compound & symmetry & system & functional & IP [eV] \\
\hline
KLiYF5 & P21/c & (100) surface, ending in KF over F, from the bulk band edges & HSE06 hybrid DFT & 9.33 \\